{"compound": "YC3O6H3", "space_group": "R3m, no. 160", "method": "LDA", "remark": "doubtful: it includes the strain energy of another functional's geometry", "heat of formation [eV atom⁻¹]": -1.67}
{"compound": "SrZrPt2", "space_group": "P4/mmm, no. 123", "method": "PBEsol", "heat of formation [eV atom⁻¹]": -0.88}
{"compound": "Y4MgZn", "space_group": "P4/mmm, no. 123", "method": "r2SCAN", "heat of formation [eV atom⁻¹]": -0.15}
{"compound": "In2SnS", "space_group": "I-42d", "method": "WC", "remark": "doubtful: it includes the strain energy of another functional's geometry", "heat of formation [eV atom⁻¹]": -0.19}
{"compound": "Ti4NiCu", "space_group": "P4/mmm, no. 123", "method": "OFR2", "remark": "doubtful: it includes the strain energy of another functional's geometry", "heat of formation [eV atom⁻¹]": -0.21}
{"compound": "Sc2InAlN4", "space_group": "P2/m, no. 10", "method": "r2SCAN", "heat of formation [eV atom⁻¹]": -1.31}
{"compound": "VSi", "space_group": "P213, no. 198", "method": "rev-vdW-DF2", "heat of formation [eV atom⁻¹]": -0.39}
{"compound": "MgRuO4", "space_group": "Pnc2", "method": "r2SCAN", "heat of formation [eV atom⁻¹]": -1.55}
{"compound": "AgZnVSO3", "space_group": "P1", "method": "r2SCAN", "heat of formation [eV atom⁻¹]": -1.55}
{"compound": "KNa2ZnH5", "space_group": "Immm, no. 71", "method": "PET-OMat-S (machine-learned potential)", "heat of formation [eV atom⁻¹]": -0.12}
{"compound": "CdBe3S3Se", "space_group": "Pmm2, no. 25", "method": "r2SCAN+D3(BJ)", "heat of formation [eV atom⁻¹]": -1.03}
{"compound": "MgAg2GeSSe3", "space_group": "Cm", "method": "HSE06", "heat of formation [eV atom⁻¹]": -0.57}
{"compound": "Ca2Zn3S5", "space_group": "R3m, no. 160", "method": "TM", "remark": "doubtful: it includes the strain energy of another functional's geometry", "heat of formation [eV atom⁻¹]": -1.14}
{"compound": "CdSnGeO4", "space_group": "Pmc21, no. 26", "method": "r2SCAN", "heat of formation [eV atom⁻¹]": -1.40}
{"compound": "Sn4S5Se3", "space_group": "Pm, no. 6", "method": "LDA", "remark": "doubtful: it includes the strain energy of another functional's geometry", "heat of formation [eV atom⁻¹]": -0.45}
{"compound": "SnSi5", "space_group": "P3m1, no. 156", "method": "optB88-vdW", "heat of formation [eV atom⁻¹]": 0.12}